Calculated properties

compound  space group  system  method  remark  me* [m_0]
Ba3ZnTaNbO9  P3m1, no. 156  -  r²SCAN  -  0.95
ordered GaTe0.25Se0.75  R3m, no. 160  -  PBEsol+D3  -  0.13
FeGe2C6P6  P-31m, no. 162  -  rVV10  doubtful  0.61
Cu2MgSiSSe3  Cm  -  LDA  -  0.14
AgYS2O8  C2/m  -  r²SCAN  -  0.66
Ba5N2SeS  Cm, no. 8  using the Sr5N2SeS cell parameters  r²SCAN  -  0.55
FeSbSe  P2_1/c, no. 14  (001) plane strained biaxially by +1.2%  GGA-PBEsol  -  0.77
Mg2Al2ZnS6  C2/m  -  BEEF-vdW  doubtful  0.44
CaSnO2  Pmmn, no. 59  -  mBEEF  -  0.42
ScSiGeTaO8  I-4m2  +2.4% biaxial strain in the (001) plane, other dimensions held  r²SCAN+rVV10  -  2.32
La2Hf2O7  P2_1, no. 4  using the La2Ti2O7 cell parameters  r²SCAN  -  2.31
ordered Ga0.2In0.6Al0.2N  R3m, no. 160  -  HSE  -  0.13
rhombohedral Se  R-3, no. 148  -  vdW-DF3-opt2  -  0.27
Ag2Sc2Te3Se  Pc  -  r²SCAN  -  1.10
SrCuSeF  P4/nmm  -  WC  -  0.22
ordered Hf0.5Zr0.5O2  P-4m2, no. 115  (001) plane strained biaxially by +2.4%  AM05  -  0.77